{"formula": "hexagonal Ag₃O", "sg": "P6₃/m, No. 176", "xc": "r2SCAN", "volumetric mass density [g/cm^3]": 9.30, "E_compound − E_competing phases [meV per atom]": 173, "atomisation energy per atom [eV/atom]": 2.82, "D(E_F) [per eV per atom]": 0.23}
{"formula": "GeOF2", "sg": "P21/c", "xc": "r2SCAN+rVV10", "volumetric mass density [g/cm^3]": 4.98, "E_compound − E_competing phases [meV per atom]": -6, "atomisation energy per atom [eV/atom]": 4.49}
{"formula": "tetragonal KTeF₅", "sg": "P4/nmm, No. 129", "xc": "r2SCAN", "volumetric mass density [g/cm^3]": 3.78, "E_compound − E_competing phases [meV per atom]": 6, "atomisation energy per atom [eV/atom]": 3.64, "lab value": "KTeF5 (Pbcm): density = 3.547 g/cm³ (single crystal, 298 K, X-ray density)"}
{"formula": "cubic perovskite FeBaO₃", "xc": "r2SCAN", "volumetric mass density [g/cm^3]": 6.55, "E_compound − E_competing phases [meV per atom]": 67, "atomisation energy per atom [eV/atom]": 5.24, "D(E_F) [per eV per atom]": 0.11, "lab value": "FeBaO3 (perovskite type): density = 6.303 g/cm³ (X-ray cell volume)"}